| compound | system | method | remark | shortest Ir-Ir bond distance [Å] | longest Ir–Ir bond length [Å] | bond length between surface Ir and adsorbate O [Å] |
|---|---|---|---|---|---|---|
| (2×2) phase of fcc-site O on Ir(111) at 1/4 ML coverage | surface Ir atom (bonded to 9 Ir, and to O of the adsorbate; 1.2 Å below the adsorbate-free surface's top heavy atom) beside intact adsorbed AlMe2(OiPr), areal coverage of 0.98 per square nanometer | r2SCAN+rVV10 | at best metastable, as a reacted form is lower | 2.71 | 2.75 | 2.13 |